Calculated properties

Crystal	Symmetry	Theory	Remark	Result
RhGe2Te2Se2	C2/m	r2SCAN+rVV10	-	real relative permittivity (n² − k²) at 633 nm 11; imaginary part of the dielectric constant at a wavelength of 633 nm 21
WN	Pm-3m	DFT (r2SCAN)	-	interband imaginary permittivity ε″ at 3 eV 25; interband imaginary permittivity ε″ at 5 eV 11
Cs2Tl2IrO4	C2/m	r2SCAN+rVV10	-	highest spin moment in any atom-centred sphere 1.12 μB
La4Y3ScSe8	R-3m	r2SCAN+rVV10	metallic, and in good metals electrons carry most of the heat	K/G 2.20; longitudinal wave speed cL 4.60 km s⁻¹; transverse acoustic velocity 2.45 km s⁻¹; Debye velocity 2.73 km s⁻¹; ΘD 277 K; minimum lattice thermal conductivity 0.61 W/(m K)
Tl2YInBr6	R3	r2SCAN+rVV10	-	VB1–VB2 splitting 0.92 eV
Cu2ZrTe2Se	C2/m	hybrid DFT (HSE06)	-	theoretical smallest direct gap 0.90 eV; theoretical electronic band gap Eg with SOC included 0.59 eV; theoretical smallest same-k valence-to-conduction gap with SOC 0.82 eV
C15H6CuN7S	Pmn21	r2SCAN+rVV10	-	electron occupation of the 3d subshell per copper atom 9.6; DOS-weighted average of E − E_VBM over occupied Cu 3d states -1.19 eV; electron occupation of the 2p subshell per carbon atom 2.4; DOS-weighted average of E − E_VBM over occupied C 2p states -6.34 eV; electron occupation of the 2p subshell per nitrogen atom 3.4; DOS-weighted average of E − E_VBM over occupied N 2p states -5.01 eV
Hf3CoN	Cmcm	DFT (r2SCAN)	-	G-modulus 107 GPa; modulus of elasticity 268 GPa; Poisson's ratio 0.25; density 13.1 g/cc; inverse volume compressibility 180 GPa; universal anisotropy 0.14